Simulation summary

Formula  Symmetry  System  Functional  Remark  Mean electron effective mass [electron masses]
strontium nickel oxide (SrNiO3)  P6_3mc, No. 186  -0.75% isotropic strain within the (11-20) plane  r2SCAN meta-GGA  doubtful  1.48
C5H4Br2OS2  C2/c  at 1 GPa  r2SCAN+D3(BJ)  doubtful: the result may have an error that comes from the set-up or the analysis  1.47
BiFPbSe2  P4/nmm, No. 129  at the lattice parameters of BaBiSe2F  r2SCAN meta-GGA  -  0.19
4H-CGe  -  -3% uniaxial deformation along [0001]  DFT (PBEsol)  -  0.34
ordered Mg2Sn0.5Si0.5O4  P3m1, No. 156  -  r2SCAN meta-GGA  -  0.45
CO2 phase III  -  -2.4% uniaxial deformation along [100]  HSE06+D3  -  0.71
sodium magnesium tin sulfide (Na2MgSnS4)  I-42m, No. 121  -  BLYP+D3  -  0.33
Hf2O8SiTi  P2/m, No. 10  external pressure of 6 GPa  MS-B86bl  doubtful  1.28
RbNaCu4Cl4I2  Pm  -  HSE06 hybrid DFT  -  0.37
ordered Al0.8In0.2P0.4Sb0.6  Imm2, No. 44  -0.75% uniaxial deformation along [001]  r2SCAN meta-GGA  -  0.40
Ag2Se2SiTe2Zn  C2, No. 5  -1% uniaxial deformation along [100]  DFT (PBEsol)  doubtful: the gap is so narrow that the bands may be inverted  0.06
Ba4AgAuO6  Cmcm  -  DFT (PBEsol)  -  1.07
C8H6Se2  P2_1/c, No. 14  -  MGGAC  doubtful  2.53
Cs2BiSbO4  C2  -  DFT (PBEsol)  -  0.88
CuO3Si  Pmma, No. 51  -2.4% biaxial strain in (001), no Poisson relaxation  mBEEF  not the ground state; doubtful  2.26
hafnium zirconium tin oxide (HfZr3SnO10)  R3m, No. 160  -  r2SCAN meta-GGA  -  2.17